protolytic elimination of C₂H₆ from Ga(C₂H₅)₃ + HBr to form Ga(C₂H₅)₂Br in the gas phase by ωB97M-V//ωB97X-D3(BJ) → Eckart tunneling correction factor for the highest transition state at 100 °C 1.3, Eckart tunneling correction factor for the highest transition state at 200 °C 1.2, Eckart tunneling correction factor for the highest transition state at 300 °C 1.1, Eckart tunneling correction factor for the highest transition state at 400 °C 1.1
gas-phase protolysis SiH3N(CH3)2 + (CH3)3CNH2 → SiH2(N(CH3)2)(NHC(CH3)3) + H2 by ωB97M-V//ωB97X-D3(BJ) → Eckart tunneling correction factor for the highest transition state at 100 °C 5.9, Eckart tunneling correction factor for the highest transition state at 200 °C 2.6, Eckart tunneling correction factor for the highest transition state at 300 °C 1.9, Eckart tunneling correction factor for the highest transition state at 400 °C 1.5
vapor-phase ligand metathesis of ZrF₄ with SiH₂Cl₂ giving ZrHF₃ and SiHCl₂F by ωB97M-V//ωB97X-D3(BJ) → Eckart tunneling correction factor for the highest transition state at 100 °C 1, Eckart tunneling correction factor for the highest transition state at 200 °C 1, Eckart tunneling correction factor for the highest transition state at 300 °C 1, Eckart tunneling correction factor for the highest transition state at 400 °C 1
the gas-phase insertion AlF3 + GeH2 → Al(GeH2F)F2 by ωB97M-V//ωB97X-D3(BJ) → Eckart tunneling correction factor for the highest transition state at 100 °C 1, Eckart tunneling correction factor for the highest transition state at 200 °C 1, Eckart tunneling correction factor for the highest transition state at 300 °C 1, Eckart tunneling correction factor for the highest transition state at 400 °C 1
vapor-phase ligand metathesis of SiH₂I₂ with SiCl(CH₃)₃ giving SiHClI₂ and SiH(CH₃)₃ by ωB97M-V//ωB97X-D3(BJ) → Eckart tunneling correction factor for the highest transition state at 100 °C 1, Eckart tunneling correction factor for the highest transition state at 200 °C 1, Eckart tunneling correction factor for the highest transition state at 300 °C 1, Eckart tunneling correction factor for the highest transition state at 400 °C 1
oxidative addition of PH₃ to Rh(C₂H₄)₂(acac) in the gas phase, giving RhH(C₂H₄)₂(acac)(PH₂), acac: acetylacetonate by ωB97M-V//ωB97X-D3(BJ) → Eckart tunneling correction factor for the highest transition state at 100 °C 1.1, Eckart tunneling correction factor for the highest transition state at 200 °C 1.1, Eckart tunneling correction factor for the highest transition state at 300 °C 1, Eckart tunneling correction factor for the highest transition state at 400 °C 1
the gas-phase abstraction Al(CH3CH(CH3)O)(CH3)2 + Cl → Al(CH3CH(CH3)O)(CH2)(CH3) + HCl by ωB97M-V//ωB97X-D3(BJ) → Eckart tunneling correction factor for the highest transition state at 100 °C 1, Eckart tunneling correction factor for the highest transition state at 200 °C 1, Eckart tunneling correction factor for the highest transition state at 300 °C 1, Eckart tunneling correction factor for the highest transition state at 400 °C 1
the gas-phase protolysis TaH2Cp2Cl + HCl → TaHCp2Cl2 + H2 by ωB97M-V//ωB97X-D3(BJ) → Eckart tunneling correction factor for the highest transition state at 100 °C 1, Eckart tunneling correction factor for the highest transition state at 200 °C 1, Eckart tunneling correction factor for the highest transition state at 300 °C 1, Eckart tunneling correction factor for the highest transition state at 400 °C 1
the gas-phase protolysis Zr(CH3O)Cl3 + CH3OH → Zr(CH3O)2Cl2 + HCl by ωB97M-V//ωB97X-D3(BJ) → Eckart tunneling correction factor for the highest transition state at 100 °C 1.1, Eckart tunneling correction factor for the highest transition state at 200 °C 1, Eckart tunneling correction factor for the highest transition state at 300 °C 1, Eckart tunneling correction factor for the highest transition state at 400 °C 1
the gas-phase silylation Pt(acac)2 + SiH2Cl2 → Pt(SiHCl2)(acac) + Hacac, Hacac: acetylacetone (enol), acac: acetylacetonate by ωB97M-V//ωB97X-D3(BJ) → Eckart tunneling correction factor for the highest transition state at 100 °C 1, Eckart tunneling correction factor for the highest transition state at 200 °C 1, Eckart tunneling correction factor for the highest transition state at 300 °C 1, Eckart tunneling correction factor for the highest transition state at 400 °C 1
the gas-phase abstraction SiH(N(CH3)2)3 + CH3 → Si(N(CH3)2)3 + CH4 by ωB97M-V//ωB97X-D3(BJ) → Eckart tunneling correction factor for the highest transition state at 100 °C 2.7, Eckart tunneling correction factor for the highest transition state at 200 °C 1.8, Eckart tunneling correction factor for the highest transition state at 300 °C 1.5, Eckart tunneling correction factor for the highest transition state at 400 °C 1.3
protolytic elimination of CH₄ from B(CH₃)₃ + N₂H₄ to form B(CH₃)₂(NHNH₂) in the gas phase by ωB97M-V//ωB97X-D3(BJ) → Eckart tunneling correction factor for the highest transition state at 100 °C 5.8, Eckart tunneling correction factor for the highest transition state at 200 °C 2.6, Eckart tunneling correction factor for the highest transition state at 300 °C 1.9, Eckart tunneling correction factor for the highest transition state at 400 °C 1.6
the gas-phase protolysis SiClI2CH3 + HI → SiClI3 + CH4 by ωB97M-V//ωB97X-D3(BJ) → Eckart tunneling correction factor for the highest transition state at 100 °C 1.2, Eckart tunneling correction factor for the highest transition state at 200 °C 1.1, Eckart tunneling correction factor for the highest transition state at 300 °C 1.1, Eckart tunneling correction factor for the highest transition state at 400 °C 1.1
protolytic elimination of HF from SiF₃I + HI to form SiF₂I₂ in the gas phase by ωB97M-V//ωB97X-D3(BJ) → Eckart tunneling correction factor for the highest transition state at 100 °C 1, Eckart tunneling correction factor for the highest transition state at 200 °C 1, Eckart tunneling correction factor for the highest transition state at 300 °C 1, Eckart tunneling correction factor for the highest transition state at 400 °C 1
vapor-phase ligand metathesis of NbHCl₄ with SiH₄ giving NbH₂Cl₃ and SiH₃Cl by ωB97M-V//ωB97X-D3(BJ) → Eckart tunneling correction factor for the highest transition state at 100 °C 1, Eckart tunneling correction factor for the highest transition state at 200 °C 1, Eckart tunneling correction factor for the highest transition state at 300 °C 1, Eckart tunneling correction factor for the highest transition state at 400 °C 1
the gas-phase abstraction Co(Me-amd)2 + CH3 → Co(CH3NC(CH2)NCH3)(Me-amd) + CH4, Me-amd: N,N'-dimethylacetamidinate by ωB97M-V//ωB97X-D3(BJ) → Eckart tunneling correction factor for the highest transition state at 100 °C 9.9, Eckart tunneling correction factor for the highest transition state at 200 °C 3.8, Eckart tunneling correction factor for the highest transition state at 300 °C 2.4, Eckart tunneling correction factor for the highest transition state at 400 °C 1.9